Relaxed structures from a DFT study of Ta on Si's site at the Si core of the 30° Shockley partial in SiC (F-43m)

They can include metastable forms and reference structures, such as a clean host or a free molecule. Learned potentials proposed many of the starting structures, and made any amorphous part.

The defect in the dipole's cell (C288Si287Ta, charge +1), relaxed in r2SCAN:
576
Lattice="16.4965 -15.1155 0.7512 15.6266 15.1155 -0.6638 0 0 12.3218" pbc="T T T"
C 9.607 7.228 -0.273
Si 20.337 5.349 -0.166
C 20.32 7.226 -0.171
Si 11.402 7.851 -0.188
Si 22.089 7.862 -0.226
C 11.42 9.753 -0.169
C 16.851 2.197 -0.054
Si 13.271 2.824 -0.091
Si 18.613 2.831 -0.079
C 13.222 4.71 -0.142
C 18.571 4.714 -0.123
Si 15.003 5.336 -0.121
C 14.986 7.223 -0.132
Si 16.766 7.849 -0.128
C 16.771 9.737 -0.104
Si 13.221 10.363 -0.111
Si 18.549 10.362 -0.123
C 18.569 12.247 -0.071
Si 11.667 0.3 0.042
Si 16.932 0.311 0.031
C 13.269 12.257 -0.046
Si 15.075 12.897 -0.023
C 9.974 -0.363 0.116
Si 9.988 -2.251 0.23
Si 20.628 -2.191 0.178
C 22.512 -5.341 0.318
C 24.297 -2.784 0.327
Si 8.251 -4.814 0.368
Si 24.301 -4.7 0.384
C 8.273 -2.994 0.362
C 6.462 -5.391 0.454
Si 4.707 -2.234 0.548
Si 26.108 -2.213 0.593
C 4.737 -0.337 0.659
Si 3.053 0.319 0.743
C 26.196 -0.338 0.774
C 31.703 -0.321 0.832
Si 29.961 0.321 0.873
C 3.238 2.211 0.914
Si 5.061 2.82 0.975
Si 26.515 2.914 1.121
C 5.098 4.713 1.059
C 26.545 4.774 1.172
Si 6.904 5.317 1.19
Si 8.708 7.867 1.241
C 7.369 -0.502 1.26
C 8.785 2.145 1.318
C 24.746 2.354 1.255
C 10.525 4.701 1.329
Si 22.99 5.392 1.288
C 22.982 7.257 1.297
Si 10.565 2.808 1.385
Si 21.264 2.85 1.401
C 15.902 4.71 1.427
C 21.234 4.73 1.367
Si 12.313 5.332 1.381
Si 17.675 5.34 1.417
C 12.303 7.225 1.364
C 17.657 7.223 1.408
Si 14.093 7.849 1.405
Si 19.431 7.851 1.38
C 14.105 9.741 1.43
C 19.43 9.731 1.4
Si 15.893 10.368 1.446
C 23.087 -0.307 1.516
Si 24.713 0.535 1.536
C 14.179 2.195 1.473
C 19.513 2.205 1.466
Si 15.949 2.825 1.474
C 15.933 12.261 1.507
Si 17.723 12.895 1.496
C 12.524 -0.325 1.62
C 17.841 -0.318 1.584
Si 9.001 0.269 1.572
Si 14.278 0.31 1.583
Si 19.592 0.321 1.551
C 14.406 -12.901 1.694
Si 16.195 -12.267 1.671
C 16.233 -10.379 1.732
Si 18.021 -9.753 1.743
Si 16.218 -4.718 1.739
C 16.171 -2.834 1.689
Si 12.608 -2.209 1.707
Si 17.938 -2.203 1.684
Si 12.695 -9.729 1.78
C 12.69 -7.854 1.799
C 18.031 -7.863 1.766
Si 14.465 -7.228 1.767
Si 19.819 -7.24 1.801
C 14.445 -5.346 1.754
C 19.808 -5.347 1.782
Si 10.886 -4.732 1.817
Si 21.593 -4.717 1.829
C 10.854 -2.852 1.782
C 21.554 -2.824 1.765
Si 7.359 -2.303 1.842
Si 23.328 -2.171 1.787
C 23.414 -7.887 1.92
Si 9.133 -7.243 1.899
C 9.123 -5.378 1.911
C 25.216 -5.33 1.963
Si 5.575 -4.762 2.01
C 5.589 -2.892 2.038
Si 27.019 -4.725 2.11
Si 5.8 0.274 2.115
C 27.048 -2.793 2.181
Si 28.902 -2.241 2.253
C 2.193 -0.325 2.277
Si 0.451 0.318 2.325
C 29.119 -0.349 2.403
Ta 27.189 0.262 2.508
C 5.99 2.154 2.506
C 27.384 2.29 2.672
Si 25.657 5.393 2.738
Si 7.817 2.743 2.781
Si 23.878 2.956 2.827
C 7.813 4.663 2.767
C 23.876 4.801 2.818
Si 9.606 5.317 2.841
C 9.607 7.227 2.808
C 22.157 2.227 2.943
C 13.219 4.706 2.939
Si 20.339 5.352 2.915
C 14.987 7.223 2.948
C 20.322 7.231 2.909
Si 11.402 7.851 2.889
Si 22.092 7.87 2.854
C 11.418 9.755 2.909
Si 22.196 0.339 3.046
C 11.482 2.183 2.967
C 16.854 2.198 3.025
Si 13.265 2.818 2.992
Si 18.614 2.832 3.001
C 18.573 4.716 2.957
Si 15.001 5.334 2.96
Si 16.768 7.851 2.952
C 16.777 9.741 2.976
Si 13.218 10.365 2.974
Si 18.559 10.367 2.957
C 13.259 12.261 3.046
C 18.601 12.259 3.007
C 15.19 -0.321 3.129
C 20.474 -0.312 3.12
Si 11.584 0.302 3.134
Si 16.941 0.312 3.11
Si 15.062 12.897 3.063
C 17.062 -12.902 3.202
Si 18.861 -12.273 3.213
C 13.51 -2.84 3.246
Si 15.269 -2.205 3.217
C 9.79 -0.343 3.217
Si 13.557 -12.244 3.258
C 13.574 -10.365 3.306
C 18.906 -10.383 3.285
Si 20.703 -9.764 3.34
Si 15.355 -9.74 3.282
C 15.356 -7.856 3.303
Si 17.137 -7.232 3.303
C 11.785 -5.356 3.343
C 17.119 -5.346 3.289
Si 13.551 -4.721 3.295
Si 18.899 -4.72 3.305
C 18.851 -2.833 3.25
Si 9.943 -2.218 3.315
Si 20.621 -2.196 3.266
C 10.031 -7.863 3.413
C 20.72 -7.866 3.356
Si 11.802 -7.231 3.352
Si 22.514 -7.244 3.432
C 22.516 -5.334 3.399
C 24.316 -2.763 3.414
C 6.454 -5.373 3.535
Si 8.216 -4.733 3.454
Si 24.309 -4.694 3.469
C 8.179 -2.817 3.453
Si 4.769 -2.242 3.624
C 4.949 -0.349 3.715
Si 26.141 -2.239 3.765
Si 3.152 0.304 3.807
C 31.665 -0.321 3.934
Si 29.93 0.33 4.007
Si 24.752 0.528 4.005
C 3.262 2.199 3.988
Si 5.075 2.809 4.048
C 5.104 4.708 4.132
C 26.329 -0.381 4.228
C 24.772 2.34 4.347
Si 26.524 2.927 4.258
C 26.545 4.783 4.263
Si 6.906 5.316 4.267
Si 8.707 7.866 4.322
C 8.751 2.126 4.417
C 10.517 4.692 4.411
C 21.232 4.731 4.447
Si 22.988 5.395 4.378
C 12.301 7.222 4.443
C 22.981 7.258 4.377
C 19.509 2.206 4.547
Si 10.552 2.794 4.472
Si 21.26 2.851 4.489
C 15.903 4.71 4.507
Si 12.31 5.327 4.462
Si 17.676 5.339 4.497
C 17.656 7.222 4.488
Si 14.092 7.847 4.485
Si 19.43 7.849 4.461
C 14.106 9.739 4.51
C 19.427 9.728 4.484
Si 15.894 10.367 4.525
C 23.175 -0.272 4.586
Si 14.282 0.309 4.645
Si 19.58 0.321 4.644
C 14.182 2.194 4.551
Si 15.951 2.825 4.553
C 15.936 12.259 4.582
Si 17.726 12.895 4.568
C 12.531 -0.328 4.668
C 17.833 -0.318 4.67
C 14.399 -12.895 4.781
Si 16.191 -12.264 4.756
C 16.231 -10.377 4.814
Si 18.02 -9.749 4.825
C 18.032 -7.859 4.847
Si 14.466 -7.227 4.85
C 14.445 -5.345 4.837
Si 16.218 -4.718 4.822
C 10.855 -2.857 4.837
C 16.169 -2.834 4.772
C 21.568 -2.81 4.845
Si 12.608 -2.212 4.774
Si 17.935 -2.203 4.768
Si 8.929 0.261 4.824
Si 12.695 -9.726 4.867
C 12.691 -7.851 4.883
Si 19.82 -7.235 4.883
C 19.813 -5.342 4.863
Si 10.887 -4.736 4.885
Si 21.6 -4.708 4.912
Si 23.351 -2.146 4.877
C 23.415 -7.888 4.998
Si 9.133 -7.245 4.961
C 9.124 -5.381 4.956
C 25.218 -5.335 5.046
Si 5.572 -4.768 5.102
Si 7.336 -2.296 5.103
Si 27.026 -4.744 5.202
C 5.577 -2.901 5.15
C 27.066 -2.851 5.29
C 2.208 -0.324 5.322
Si 28.879 -2.217 5.352
Si 0.462 0.318 5.387
Si 5.723 0.291 5.368
C 29.004 -0.313 5.521
C 5.957 2.178 5.604
C 7.341 -0.49 5.683
Si 27.257 0.345 5.677
C 27.375 2.236 5.748
C 7.807 4.671 5.849
Si 25.65 5.4 5.823
Si 7.798 2.758 5.872
Si 23.884 2.914 5.905
C 23.878 4.782 5.895
Si 9.604 5.319 5.923
C 9.608 7.227 5.888
Si 22.089 7.862 5.935
C 11.499 2.185 6.046
C 22.155 2.228 6.02
C 13.222 4.71 6.018
C 18.571 4.714 6.038
Si 15.003 5.336 6.04
Si 20.337 5.349 5.997
C 14.986 7.223 6.028
C 20.32 7.226 5.99
Si 11.405 7.846 5.973
Si 16.766 7.849 6.033
C 11.426 9.74 5.994
Si 18.549 10.361 6.038
Si 22.247 0.348 6.109
C 16.852 2.197 6.108
Si 13.271 2.824 6.07
Si 18.613 2.832 6.084
C 16.771 9.736 6.057
Si 13.221 10.366 6.053
C 18.569 12.247 6.089
C 13.27 12.26 6.122
Si 15.072 12.896 6.141
C 15.173 -0.319 6.212
C 20.499 -0.304 6.184
Si 11.667 0.3 6.203
Si 16.932 0.311 6.194
C 17.066 -12.903 6.277
Si 13.531 -12.257 6.346
Si 18.865 -12.274 6.288
C 13.499 -2.835 6.328
C 18.854 -2.83 6.329
Si 15.263 -2.204 6.298
Si 20.626 -2.189 6.342
C 9.974 -0.363 6.277
C 13.567 -10.373 6.389
C 18.908 -10.383 6.36
Si 20.705 -9.767 6.416
Si 15.349 -9.745 6.365
C 15.355 -7.86 6.384
C 20.722 -7.868 6.435
Si 11.796 -7.226 6.434
Si 17.136 -7.233 6.384
C 11.775 -5.349 6.424
C 17.121 -5.346 6.369
Si 13.546 -4.718 6.376
Si 18.9 -4.718 6.386
Si 9.988 -2.251 6.391
C 10.02 -7.847 6.495
Si 22.515 -7.244 6.512
C 22.519 -5.333 6.479
Si 8.251 -4.814 6.529
Si 24.313 -4.685 6.549
C 8.273 -2.994 6.522
C 24.321 -2.757 6.492
C 6.462 -5.391 6.615
Si 4.707 -2.234 6.709
Si 26.149 -2.177 6.818
C 4.738 -0.338 6.82
Si 3.053 0.319 6.905
C 31.688 -0.321 7.003
Si 29.941 0.32 7.062
C 3.239 2.211 7.075
Si 5.061 2.82 7.136
C 26.308 -0.287 7.153
C 5.099 4.714 7.22
Si 26.52 2.906 7.313
C 26.543 4.772 7.337
C 7.369 -0.502 7.42
C 24.751 2.35 7.422
Si 6.904 5.317 7.351
Si 8.707 7.868 7.402
C 8.785 2.144 7.479
Si 10.565 2.808 7.546
C 10.525 4.7 7.49
C 21.233 4.729 7.529
Si 12.314 5.33 7.542
Si 22.99 5.392 7.453
C 12.305 7.221 7.526
C 22.981 7.257 7.459
Si 19.431 7.851 7.541
C 14.179 2.195 7.634
C 19.513 2.205 7.629
Si 15.949 2.825 7.635
Si 21.266 2.848 7.567
C 15.902 4.71 7.588
Si 17.675 5.339 7.578
C 17.657 7.223 7.569
Si 14.092 7.848 7.566
C 14.106 9.74 7.592
C 19.43 9.731 7.56
Si 15.893 10.367 7.608
C 17.843 -0.318 7.746
C 23.088 -0.309 7.651
Si 9.002 0.269 7.733
Si 14.278 0.31 7.745
Si 19.596 0.321 7.715
C 15.935 12.259 7.668
Si 17.723 12.894 7.657
Si 16.19 -12.268 7.835
Si 17.938 -2.203 7.846
C 12.524 -0.325 7.782
Si 24.724 0.532 7.763
C 14.404 -12.9 7.857
C 16.232 -10.38 7.894
Si 18.02 -9.753 7.905
Si 12.69 -9.731 7.945
C 18.031 -7.863 7.927
Si 14.465 -7.228 7.928
C 14.445 -5.346 7.915
C 19.81 -5.346 7.943
Si 16.218 -4.718 7.901
C 10.854 -2.852 7.943
C 16.171 -2.833 7.85
C 21.555 -2.823 7.924
Si 12.608 -2.209 7.868
Si 23.33 -2.16 7.945
C 12.69 -7.854 7.96
Si 19.819 -7.238 7.962
Si 10.886 -4.732 7.979
Si 21.595 -4.713 7.99
Si 7.359 -2.303 8.003
C 23.415 -7.886 8.08
Si 9.132 -7.242 8.062
C 9.123 -5.377 8.073
C 25.22 -5.332 8.124
Si 5.575 -4.763 8.17
C 5.59 -2.892 8.198
Si 27.026 -4.734 8.27
C 27.069 -2.84 8.343
Si 5.801 0.274 8.275
Si 28.886 -2.219 8.421
C 2.194 -0.326 8.437
Si 0.45 0.316 8.486
C 29.038 -0.322 8.574
Si 27.308 0.328 8.666
C 5.99 2.154 8.666
C 27.382 2.228 8.812
Si 7.817 2.743 8.942
C 7.813 4.663 8.928
Si 25.658 5.392 8.898
Si 23.887 2.951 8.991
C 23.875 4.801 8.98
Si 9.606 5.317 9.002
C 9.607 7.225 8.968
Si 22.092 7.87 9.015
C 11.482 2.183 9.129
C 22.163 2.224 9.105
C 13.219 4.706 9.101
C 18.572 4.716 9.118
Si 15.001 5.334 9.121
Si 20.339 5.351 9.076
C 14.987 7.223 9.109
C 20.322 7.231 9.07
Si 11.403 7.848 9.051
Si 16.768 7.85 9.113
C 11.421 9.744 9.07
C 16.777 9.74 9.137
Si 13.217 10.366 9.133
Si 18.559 10.366 9.118
Si 22.221 0.332 9.205
C 16.855 2.198 9.187
Si 13.264 2.818 9.153
Si 18.615 2.832 9.163
C 13.26 12.261 9.204
C 18.601 12.258 9.168
Si 15.061 12.896 9.222
C 15.191 -0.32 9.29
C 20.486 -0.31 9.282
Si 11.584 0.302 9.295
Si 16.943 0.312 9.272
C 17.062 -12.904 9.363
Si 13.533 -12.26 9.417
Si 18.86 -12.274 9.374
C 18.906 -10.383 9.445
Si 15.348 -9.746 9.443
C 17.119 -5.346 9.45
C 13.51 -2.84 9.407
C 18.851 -2.832 9.41
Si 15.27 -2.205 9.378
Si 20.624 -2.196 9.425
C 9.79 -0.343 9.378
C 13.568 -10.373 9.467
Si 20.703 -9.763 9.5
C 15.354 -7.859 9.464
C 20.72 -7.866 9.517
Si 11.801 -7.231 9.513
Si 17.135 -7.233 9.464
C 11.785 -5.356 9.504
Si 13.551 -4.721 9.456
Si 18.899 -4.72 9.465
Si 9.943 -2.218 9.476
C 10.03 -7.862 9.574
Si 22.515 -7.242 9.592
C 22.52 -5.331 9.559
Si 8.216 -4.732 9.616
Si 24.315 -4.683 9.625
C 8.178 -2.816 9.615
C 24.329 -2.751 9.567
C 6.454 -5.372 9.696
Si 4.77 -2.243 9.784
Si 26.177 -2.192 9.874
C 4.951 -0.349 9.875
Si 3.154 0.304 9.965
C 31.662 -0.323 10.088
Si 29.919 0.318 10.14
Si 24.773 0.526 10.124
C 3.263 2.198 10.148
C 26.425 -0.321 10.175
Si 5.075 2.809 10.209
C 5.104 4.708 10.292
Si 26.536 2.908 10.383
C 26.55 4.773 10.416
Si 6.906 5.315 10.428
C 24.782 2.342 10.508
Si 22.988 5.396 10.536
C 22.98 7.259 10.538
Si 8.706 7.866 10.48
C 8.751 2.126 10.578
Si 10.551 2.794 10.633
Si 21.262 2.849 10.646
C 10.517 4.692 10.573
C 21.232 4.73 10.608
Si 12.309 5.327 10.624
C 12.301 7.222 10.606
C 17.656 7.222 10.649
Si 14.092 7.846 10.645
Si 19.43 7.85 10.622
C 19.427 9.728 10.645
C 14.182 2.195 10.712
C 19.51 2.205 10.709
Si 15.95 2.825 10.714
C 15.903 4.71 10.668
Si 17.675 5.339 10.658
C 14.106 9.738 10.67
Si 15.894 10.366 10.686
C 15.937 12.258 10.742
Si 17.727 12.895 10.727
C 12.531 -0.328 10.829
C 17.837 -0.318 10.831
C 23.198 -0.276 10.765
Si 14.282 0.309 10.806
Si 19.587 0.32 10.803
C 14.398 -12.902 10.936
Si 16.185 -12.267 10.914
C 16.17 -2.834 10.933
Si 12.608 -2.212 10.935
Si 17.937 -2.203 10.928
C 16.229 -10.379 10.974
Si 18.018 -9.75 10.985
Si 12.694 -9.729 11.024
C 12.691 -7.853 11.043
C 18.031 -7.861 11.007
Si 14.465 -7.228 11.01
Si 19.819 -7.236 11.043
C 14.445 -5.346 10.998
C 19.812 -5.343 11.023
Si 10.887 -4.735 11.045
Si 16.218 -4.718 10.982
C 10.855 -2.857 10.998
C 21.568 -2.812 11.003
Si 23.353 -2.148 11.027
Si 8.929 0.261 10.985
Si 9.133 -7.245 11.121
C 9.124 -5.381 11.118
Si 21.599 -4.709 11.069
C 23.414 -7.889 11.159
C 25.215 -5.336 11.204
Si 5.572 -4.768 11.263
Si 27.021 -4.74 11.349
C 5.577 -2.901 11.312
Si 7.336 -2.296 11.264
C 27.058 -2.849 11.423
Si 28.876 -2.218 11.503
C 2.211 -0.324 11.479
Si 0.466 0.317 11.535
Si 5.722 0.291 11.529
C 29.012 -0.319 11.672
Si 27.259 0.331 11.707
C 7.341 -0.49 11.844
C 5.957 2.178 11.765
C 27.379 2.225 11.894
Si 7.798 2.758 12.033
Si 23.887 2.916 12.05
C 7.807 4.672 12.01
Si 25.653 5.397 11.972
C 23.879 4.783 12.053
Si 9.604 5.319 12.084
C 11.499 2.185 12.207
C 22.158 2.227 12.18
C 20.505 -0.306 12.348
Si 22.253 0.346 12.267
C 17.067 -12.903 12.435
Si 18.865 -12.275 12.448
C 15.173 -0.32 12.373
Si 13.533 -12.262 12.496
C 13.568 -10.376 12.548
C 18.907 -10.384 12.52
Si 15.349 -9.746 12.524
C 15.355 -7.86 12.545
Si 17.136 -7.233 12.544
C 17.121 -5.346 12.53
Si 13.546 -4.718 12.537
Si 18.9 -4.719 12.546
C 13.499 -2.835 12.489
C 18.855 -2.831 12.49
Si 15.263 -2.204 12.459
Si 20.704 -9.769 12.577
C 20.719 -7.871 12.596
Si 11.797 -7.227 12.593
C 11.776 -5.349 12.585
C 10.022 -7.85 12.654
Si 22.512 -7.249 12.672
